Q: What does MACE-MPA-0 (machine-learned potential) give for hexagonal Nb₂W₃C₂N₃ [#187]?
A: The C44 is 76.26 GPa, the νH is 0.344, the vL (polycrystal) is 6.099 km s⁻¹, the isotropic aggregate VS is 2.974 km s⁻¹ and the Debye temperature from elastic constants is 455.1 K.

Task: estimate the PBEsol result for Hf2Pd [I4/mmm].
Answer: C44 79.91 GPa, νH 0.319, vL (polycrystal) 4.118 km s⁻¹, isotropic aggregate VS 2.123 km s⁻¹ and Debye temperature from elastic constants 266.6 K

Task: estimate the SevenNet-l3i5 (machine-learned potential) result for rhombohedral LiCdO₂ [#166].
Answer: C44 17.16 GPa, νH 0.356, vL (polycrystal) 4.377 km s⁻¹, isotropic aggregate VS 2.071 km s⁻¹ and Debye temperature from elastic constants 307.9 K

Q: What does revPBE give for half-Heusler LiZnP?
A: The C44 is 50.84 GPa, the νH is 0.184, the vL (polycrystal) is 5.975 km s⁻¹, the isotropic aggregate VS is 3.717 km s⁻¹ and the Debye temperature from elastic constants is 480.8 K.

Task: estimate the PET-MAD-S 1.6 (machine-learned potential) result for hexagonal Ti₃AlB₂ [#194].
Answer: C44 92.74 GPa

Q: What does MACE-MPA-0 (machine-learned potential) give for hexagonal Y₂O₃ [#164]?
A: The C44 is 80.42 GPa.

Task: estimate the PET-OMat-S (machine-learned potential) result for Ga3Al3As5P [P3m1].
Answer: C44 35.95 GPa, νH 0.242, empirically predicted hardness HV 6.121 GPa, vL (polycrystal) 5.355 km s⁻¹, isotropic aggregate VS 3.124 km s⁻¹ and Debye temperature from elastic constants 361.8 K

Q: What does PBEsol give for CaF2-type NiSi₂?
A: The C44 is 74.36 GPa.

Task: estimate the PBE result for Pd.
Answer: C44 69.25 GPa
Measurements on it find a C44 of 71.6 GPa (single crystal, 298 K).

Task: estimate the PET-OMat-S (machine-learned potential) result for trigonal MoSi₃C₄ [#156].
Answer: C44 78.89 GPa, νH 0.276, vL (polycrystal) 9.091 km s⁻¹, isotropic aggregate VS 5.056 km s⁻¹ and Debye temperature from elastic constants 752.2 K

Q: What does EAM (force field) give for trigonal WTaAl₁₀ [#149]?
A: The C44 is 13.80 GPa.

Task: estimate the PET-OMat-S (machine-learned potential) result for hexagonal AgAu₄Pd [#187].
Answer: C44 4.92 GPa

Task: estimate the PBE result for fcc Ti.
Answer: C44 60.76 GPa, νH 0.367, vL (polycrystal) 5.708 km s⁻¹, isotropic aggregate VS 2.619 km s⁻¹ and Debye temperature from elastic constants 338.7 K
In the lab, Ti (P63/mmc) shows a Poisson's ratio of 0.32 (298 K) and a transverse speed of sound of 3.1 km/s (iodide titanium crystal bar). In the lab, Ti (hcp, P63/mmc) shows a longitudinal speed of sound of 6021 m/s, or 6.021 km/s (polycrystal). In the lab, Ti (phase not stated) shows a Debye temperature of 420 K (mostly from low-temperature calorimetry).

Q: What does PET-MAD-S 1.6 (machine-learned potential) give for Mg2Cd2HgSe5 [R3m]?
A: The C44 is 13.97 GPa.

Task: estimate the SevenNet-l3i5+D3(BJ) (machine-learned potential) result for tetragonal Hf₂GeSiO₈ [#82].
Answer: C44 77.82 GPa, νH 0.325, vL (polycrystal) 6.684 km s⁻¹, isotropic aggregate VS 3.404 km s⁻¹ and Debye temperature from elastic constants 526.0 K

Task: estimate the PET-MAD-S 1.6+D3(BJ) (machine-learned potential) result for rhombohedral TiSiC₂ [#160].
Answer: C44 66.10 GPa and νH 0.272

Task: estimate the MACE-MPA-0 (machine-learned potential) result for hexagonal CoAg [#187].
Answer: C44 34.65 GPa

Task: estimate the PET-MAD-S 1.6 (machine-learned potential) result for trigonal NbSi₄C₅ [#156] (remark: doubtful: the cell is unstable against strain in DFT).
Answer: C44 85.66 GPa

Task: estimate the PET-OMat-S (machine-learned potential) result for S [P3121].
Answer: C44 0.78 GPa and νH 0.224
Experiment gives S (amorphous, glassy) a Poisson's ratio of 0.379 (273 K).

Q: What does MACE-MPA-0 (machine-learned potential) give for trigonal Cu₂ScGaO₄ [#164]?
A: The C44 is 25.57 GPa.

Task: estimate the PBEsol result for rock-salt TiN [Fm-3m].
Answer: C44 169.2 GPa, νH 0.229, vL (polycrystal) 10.13 km s⁻¹, isotropic aggregate VS 6.009 km s⁻¹ and Debye temperature from elastic constants 942.0 K
Measurements on it find a C44 of 163 GPa (cubic), a Poisson's ratio of 0.25, a longitudinal speed of sound of 9.4 km/s (Brillouin scattering), a transverse speed of sound of 5.72 km/s (Brillouin scattering) and a Debye temperature of 636 K (rock-salt (B1)).

Task: estimate the PET-MAD-S 1.6+D3(BJ) (machine-learned potential) result for Ag2InGaSe4 [I-4].
Answer: C44 16.22 GPa, νH 0.385, vL (polycrystal) 3.512 km s⁻¹, isotropic aggregate VS 1.518 km s⁻¹ and Debye temperature from elastic constants 172.5 K

Task: estimate the PET-OMat-S (machine-learned potential) result for rhombohedral Ca₁₀As₅ClBr₄ [#166].
Answer: C44 14.50 GPa

Task: estimate the PET-MAD-S 1.6 (machine-learned potential) result for tetragonal LuIn₂Al [#123].
Answer: C44 38.74 GPa, νH 0.270, vL (polycrystal) 3.679 km s⁻¹, isotropic aggregate VS 2.067 km s⁻¹ and Debye temperature from elastic constants 245.7 K

Q: What does SevenNet-0 (machine-learned potential) give for LiSbSe2 [R-3m]?
A: The C44 is 16.55 GPa, the νH is 0.307, the vL (polycrystal) is 3.460 km s⁻¹, the isotropic aggregate VS is 1.827 km s⁻¹ and the Debye temperature from elastic constants is 212.0 K.

Task: estimate the MACE-MPA-0 (machine-learned potential) result for trigonal InGa₂BSb₄ [#156].
Answer: C44 20.28 GPa, νH 0.308, empirically predicted hardness HV 3.447 GPa, vL (polycrystal) 3.864 km s⁻¹, isotropic aggregate VS 2.035 km s⁻¹ and Debye temperature from elastic constants 222.3 K

Q: What does r2SCAN give for trigonal PbSnC₂ [#156] (remark: doubtful)?
A: The C44 is 64.27 GPa, the νH is 0.239, the vL (polycrystal) is 5.026 km s⁻¹, the isotropic aggregate VS is 2.945 km s⁻¹ and the Debye temperature from elastic constants is 376.1 K.

Q: What does PET-OMat-S (machine-learned potential) give for tetragonal Ti₄NiP [#124]?
A: The C44 is 64.55 GPa, the νH is 0.329, the vL (polycrystal) is 6.388 km s⁻¹, the isotropic aggregate VS is 3.226 km s⁻¹ and the Debye temperature from elastic constants is 439.3 K.

Q: What does PBE give for cubic YHg [#221]?
A: The C44 is 35.33 GPa, the νH is 0.324, the vL (polycrystal) is 3.286 km s⁻¹, the isotropic aggregate VS is 1.676 km s⁻¹ and the Debye temperature from elastic constants is 188.9 K.

Q: What does MACE-MPA-0 (machine-learned potential) give for trigonal CaTiO₂S [#156]?
A: The C44 is 74.62 GPa, the νH is 0.341, the vL (polycrystal) is 6.707 km s⁻¹, the isotropic aggregate VS is 3.294 km s⁻¹ and the Debye temperature from elastic constants is 455.1 K.

Q: What does SevenNet-l3i5 (machine-learned potential) give for hexagonal ZrRh₃B₂ [#191]?
A: The C44 is 91.22 GPa, the νH is 0.368, the vL (polycrystal) is 5.939 km s⁻¹, the isotropic aggregate VS is 2.712 km s⁻¹ and the Debye temperature from elastic constants is 388.4 K.

Q: What does PET-OMat-S (machine-learned potential) give for trigonal Si₃CGe₂ [#156]?
A: The C44 is 52.93 GPa.